Simulation summary

When In$_3$GaPAs$_3$ (R3m) is calculated with HSE, the heat of formation is -0.34 eV/atom.

When Ir$_2$Ag$_5$ (C2/m) is calculated with PET-OMat-S (machine-learned potential), the heat of formation is 0.32 eV/atom.

When LiAuH$_2$ (R$\bar{3}$m) is calculated with PET-MAD-S 1.6 (machine-learned potential), the heat of formation is -0.25 eV/atom.

When HfAg$_3$S$_4$ (P$\bar{4}$3m) is calculated with GGA-PBEsol, the heat of formation is -0.51 eV/atom.

When CGe$_2$Pb$_3$Si$_2$ (Cm) is calculated with PBEsol+D3(BJ) (remark: doubtful: it includes the strain energy of another functional's geometry), the heat of formation is 0.58 eV/atom.

When Mg$_2$ZnBe$_3$As$_3$H$_3$ (R3) is calculated with HSE, the heat of formation is -0.16 eV/atom.

We ran PET-OMAD-S (machine-learned potential) on RbNa2YCl6 (R3) and found that its heat of formation is -2.08 eV/atom.

We ran PET-OMat-S (machine-learned potential) on La4Ga3Si5 (Cm) and found that its heat of formation is -0.70 eV/atom.

When TaNb$_4$VC$_3$ (P3m1) is calculated with PET-OMat-S (machine-learned potential), the heat of formation is -0.50 eV/atom.

When GaAu2Cu9 (P-3m1) is calculated with HSE, the heat of formation is -0.08 eV/atom.

When Ag$_2$Pd$_2$Ni (P2/m) is calculated with SevenNet-0 (machine-learned potential), the heat of formation is 0.03 eV/atom.

We ran DFT-LDA on Ca$_2$SbI (R$\bar{3}$m) and found that its heat of formation is -1.49 eV/atom.

We ran r²SCAN on V2S5 (P21/m) (remark: doubtful: it includes the strain energy of another functional's geometry) and found that its heat of formation is -0.67 eV/atom.

We ran r²SCAN on CaSc$_2$O$_4$ (Cmcm) and found that its heat of formation is -3.69 eV/atom.

When Mo$_3$Al (Cmcm) is calculated with SevenNet-l3i5 (machine-learned potential), the heat of formation is -0.10 eV/atom.

We ran HSE on IrPtGe (P$\bar{6}$2m) and found that its heat of formation is -0.28 eV/atom.

When ZrIr$_2$SSe$_5$ (Cm) is calculated with TM (remark: doubtful: it includes the strain energy of another functional's geometry), the heat of formation is -0.66 eV/atom.

When PdAu3N (Pm-3m) is calculated with HSE, the heat of formation is 0.63 eV/atom.

When Ti$_2$HfNbC$_4$ (P4mm) is calculated with GGA-PBEsol, the heat of formation is -0.86 eV/atom.

When SrLaCu$_2$As$_2$ (P$\bar{3}$m1) is calculated with DFT-LDA (remark: doubtful: it includes the strain energy of another functional's geometry), the heat of formation is -0.89 eV/atom.

We ran GGA-PBEsol on Y4P3Sb (Cmmm) and found that its heat of formation is -1.52 eV/atom.

When La3ZnCd2 (P4/mmm) is calculated with HSE, the heat of formation is -0.37 eV/atom.

When Cs$_2$SnCl$_4$Br$_2$ (I4/mmm) is calculated with HSE, the heat of formation is -1.57 eV/atom.

We ran r²SCAN on Al2GaAs3 (R3) and found that its heat of formation is -0.57 eV/atom.

When Cu$_2$TeBr$_6$ (R$\bar{3}$) is calculated with rev-vdW-DF2, the heat of formation is -0.52 eV/atom.

We ran PET-OMat-S (machine-learned potential) on Eu$_2$CdBi$_2$ (Cmc2$_1$) and found that its heat of formation is -0.68 eV/atom.

When Zr$_6$PtBi$_2$ (P$\bar{6}$2m) is calculated with HSE, the heat of formation is -0.65 eV/atom.

When ordered La$_2$Se$_{1.5}$S$_{1.5}$ (Pmc2$_1$) is calculated with PET-OMat-S (machine-learned potential), the heat of formation is -2.12 eV/atom.

When Ac$_3$LuO$_4$Se$_2$ (Cm) is calculated with GGA-PBEsol, the heat of formation is -3.03 eV/atom.

When B19 TiPd (Pmma) is calculated with rMS-RPBEl, the heat of formation is -0.61 eV/atom.

We ran r²SCAN on BaPt4In (F-43m) and found that its heat of formation is -0.60 eV/atom.

We ran r2SCAN+D3(BJ) on ordered HfTe$_{0.5}$Se$_{2.5}$ (Pm) and found that its heat of formation is -1.11 eV/atom.